DFT results

Li2MgCl4 [Imma]; a search for hops corrected in HSE06 (with a learned potential, which alone relaxed some or all structures); E_m(V_Mg) along the lowest-barrier path (HSE06): 0.52 eV
MgNb2O6 [I41/amd], ion: Mg, by: vacancy, directions: 1; HSE06 (on a learned potential's structures, which DFT didn't relax again where its forces were small, with any size correction from that potential's own relaxations, and in HSE06's lattice); E_m(V_Mg) along the lowest-barrier path (HSE06): 1.50 eV